Calculated properties

According to PBEsol+D3, Va$_{Cd}$[0] (next to 4 S) in Cd$_2$Zn$_3$S$_3$Se$_2$ [Imm2] (30-atom cell) (remark: doubtful: the moment doesn't fit the electron count, so bands are partly filled on this k-mesh) has a net spin magnetization integrated over the cell of 1.237 Bohr magnetons and a largest local magnetic moment (spin contribution) of 0.200 Bohr magnetons.